Simulation summary

According to r2SCAN meta-GGA, the Mössbauer hyperfine parameters of 99Ru in Nb4CoRu5 in C2/m has a ⟨δ⟩ relative to Ru metal of 0.00 mm/s.
According to r2SCAN meta-GGA, the Mössbauer hyperfine parameters of 99Ru in YBi3Ru4O14 in R-3m has a ⟨δ⟩ relative to Ru metal of -0.30 mm/s.
At the r2SCAN meta-GGA level, the Mössbauer hyperfine parameters of 99Ru in Ta2NiRu5B2 in P4/mbm shows a ⟨δ⟩ relative to Ru metal of -0.13 mm/s.
According to r2SCAN meta-GGA, the 99Ru Mössbauer spectrum of Hf6MnRu5 in Immm has a ⟨δ⟩ relative to Ru metal of -0.06 mm/s.
At the r2SCAN meta-GGA level, the Mössbauer hyperfine parameters of 99Ru in MgRu5Al6 in Immm shows a ⟨δ⟩ relative to Ru metal of -0.46 mm/s.
At the r2SCAN meta-GGA level, the Mössbauer hyperfine parameters of 99Ru in Hf4Ru3Cu in Pmmm shows a ⟨δ⟩ relative to Ru metal of 0.00 mm/s.
According to r2SCAN meta-GGA, the Mössbauer hyperfine parameters of 99Ru in ordered Hf0.75Ti0.25Ru in Pmmm has a ⟨δ⟩ relative to Ru metal of -0.07 mm/s.
At the r2SCAN meta-GGA level, the 99Ru Mössbauer spectrum of Sc4TiRu5 in P4/mmm shows a ⟨δ⟩ relative to Ru metal of -0.08 mm/s.
According to r2SCAN meta-GGA, the Mössbauer hyperfine parameters of 99Ru in Y3ScRu4 in P4/mmm has a ⟨δ⟩ relative to Ru metal of -0.18 mm/s.
According to r2SCAN meta-GGA, the Mössbauer hyperfine parameters of 99Ru in Nb2Ru4Zn3 in P-3m1 has a ⟨δ⟩ relative to Ru metal of -0.24 mm/s.
According to r2SCAN meta-GGA, the Mössbauer hyperfine parameters of 99Ru in Ti5FeRu4 in P4/mmm has a ⟨δ⟩ relative to Ru metal of 0.05 mm/s.
At the r2SCAN meta-GGA level, the Mössbauer hyperfine parameters of 99Ru in Sc5HfRu6 in Immm shows a ⟨δ⟩ relative to Ru metal of -0.11 mm/s.
At the r2SCAN meta-GGA level, the Mössbauer hyperfine parameters of 99Ru in Yb4Ru7Sb6 in Im-3m shows a ⟨δ⟩ relative to Ru metal of -0.53 mm/s.
At the r2SCAN meta-GGA level, the Mössbauer hyperfine parameters of 99Ru in Ru2Rh3Pt in Cmcm shows a ⟨δ⟩ relative to Ru metal of -0.05 mm/s.
At the r2SCAN meta-GGA level, the Mössbauer hyperfine parameters of 99Ru in Sc4HfRu5 in P4/mmm shows a ⟨δ⟩ relative to Ru metal of -0.11 mm/s.
According to r2SCAN meta-GGA, the Mössbauer hyperfine parameters of 99Ru in Hf3Ru4Ga in R-3m has a ⟨δ⟩ relative to Ru metal of -0.26 mm/s.
At the r2SCAN meta-GGA level, the Mössbauer hyperfine parameters of 99Ru in Sc3WRu4 in R-3m shows a ⟨δ⟩ relative to Ru metal of -0.07 mm/s.
According to r2SCAN meta-GGA, the Mössbauer hyperfine parameters of 99Ru in Ta4NbRu3 in P4/mmm has a ⟨δ⟩ relative to Ru metal of -0.02 mm/s.
According to r2SCAN meta-GGA, the Mössbauer hyperfine parameters of 99Ru in MgRu6Si5 in Immm has a ⟨δ⟩ relative to Ru metal of -0.44 mm/s.
At the r2SCAN meta-GGA level, the 99Ru Mössbauer spectrum of V3Ru5 in Cmmm shows a ⟨δ⟩ relative to Ru metal of 0.06 mm/s.
According to r2SCAN meta-GGA, the Mössbauer hyperfine parameters of 99Ru in ordered Hf0.25Zr0.75Ru in R-3m has a ⟨δ⟩ relative to Ru metal of -0.06 mm/s.
At the r2SCAN meta-GGA level, the Mössbauer hyperfine parameters of 99Ru in Zr4MoRu3 in P4/mmm shows a ⟨δ⟩ relative to Ru metal of -0.06 mm/s.
At the r2SCAN meta-GGA level, the Mössbauer hyperfine parameters of 99Ru in Y3RuO6 in R-3 shows a ⟨δ⟩ relative to Ru metal of -0.47 mm/s.
At the r2SCAN meta-GGA level, the 99Ru Mössbauer spectrum of Zr2Ru5SnSi2 in P4/mbm shows a ⟨δ⟩ relative to Ru metal of -0.42 mm/s.
According to r2SCAN meta-GGA, the Mössbauer hyperfine parameters of 99Ru in Ta4VRu5 in P4/mmm has a ⟨δ⟩ relative to Ru metal of 0.04 mm/s.
According to r2SCAN meta-GGA, the Mössbauer hyperfine parameters of 99Ru in Hf4Ru5Al in P4/mmm has a ⟨δ⟩ relative to Ru metal of -0.17 mm/s.
According to r2SCAN meta-GGA, the Mössbauer hyperfine parameters of 99Ru in Nb2Ru2Zn in Cmcm has a ⟨δ⟩ relative to Ru metal of -0.18 mm/s.
At the r2SCAN meta-GGA level, the Mössbauer hyperfine parameters of 99Ru in Ce3Ru4Al12 in P6_3/mmc shows a ⟨δ⟩ relative to Ru metal of -0.26 mm/s.
At the r2SCAN meta-GGA level, the Mössbauer hyperfine parameters of 99Ru in Ti9Ni2Ru18B8 in P4/mbm shows a ⟨δ⟩ relative to Ru metal of -0.12 mm/s.
According to r2SCAN meta-GGA, the 99Ru Mössbauer spectrum of Sr11Ru10O33 in P-1 has a ⟨δ⟩ relative to Ru metal of -0.18 mm/s.
At the r2SCAN meta-GGA level, the Mössbauer hyperfine parameters of 99Ru in Ru4Rh3Pt2 in C2/m shows a ⟨δ⟩ relative to Ru metal of -0.10 mm/s.
At the r2SCAN meta-GGA level, the Mössbauer hyperfine parameters of 99Ru in Y2TaRu5B2 in P4/mbm shows a ⟨δ⟩ relative to Ru metal of -0.18 mm/s.